Calculations on Ni5O8 [C2/m] with vdW-DF2 (remark: not the ground state; doubtful: it includes the strain energy of another functional's geometry) yield a formation energy of -1.0 eV atom⁻¹.
Calculations on Y2Co3Ge [P6_3/mmc] with PBEsol yield a formation energy of -0.4 eV atom⁻¹.
Calculations on Li2SOH2 [Pmn2_1] with AM05 (remark: doubtful: it relaxed to a cell whose proportions differ from the given one's by over 8%) yield a formation energy of -1.2 eV atom⁻¹.
With r2SCAN, we obtain for Fe6Co2PdPtNi2 [Cm] (remark: doubtful: it includes the strain energy of another functional's geometry) a formation energy of -0.1 eV atom⁻¹.
Calculations on Tl6AsPO8 [P3] with r2SCAN yield a formation energy of -1.5 eV atom⁻¹.
Calculations on Cs4NiO4 [C2/m] with HSE06 yield a formation energy of -1.0 eV atom⁻¹.
With PET-MAD-S 1.6 (machine-learned potential), we obtain for Mg3Au2In [Pmc2_1] a formation energy of -0.5 eV atom⁻¹.
Calculations on Ca2Rh2Fe2AsP3 [C2] with SevenNet-l3i5 (machine-learned potential) yield a formation energy of -0.8 eV atom⁻¹.